## RbK(OH)Cl (P2$_1$/m, monoclinic)
r²SCAN results
NN O–H separation: 0.96 Å
NN Rb–O separation: 2.68 Å
NN K–O separation: 2.78 Å
NN H–Cl separation: 2.99 Å

## DyNiSn (P$\bar{6}$2m, hexagonal)
r²SCAN results
NN Ni–Sn separation: 2.69 Å
NN Dy–Ni separation: 2.93 Å